Simulation summary

vanadium digermanide (VGe2) (space group I4/mmm) was studied in HSE12s+SOC, where its calculated VBM–CBM gap equals 0.00 eV.